Computed values

At the HSE12 level, W substituting for Rh in L12 TaRh3 [Pm-3m] (1 in 24) shows a mean density of states in a window of roughly ±0.4 eV centred on EF of 0.311 states/eV per atom. At the DFT-r2SCAN level, CaZn3In [Fmm2, #42] shows a mean density of states in a window of roughly ±0.4 eV centred on EF of 0.413 states/eV per atom. At the DFT-PBEsol level, Ga substituting for Ge (next to 3 In) in Ba3In2Ge4 [C2/m] (1 in 12) shows a mean density of states in a window of roughly ±0.4 eV centred on EF of 0.299 states/eV per atom. According to DFT-r2SCAN, Co3Ni5 [Pmm2, #25] has a mean density of states in a window of roughly ±0.4 eV centred on EF of 1.040 states/eV per atom, a spin polarisation near the Fermi level of -74.13 % and a maximum site-projected spin moment of 1.986 μB.